Calculated properties

Ga2InTlPd8Nb4 [Fmmm, no. 69] by PBEsol -> volume 15.9 Å³/atom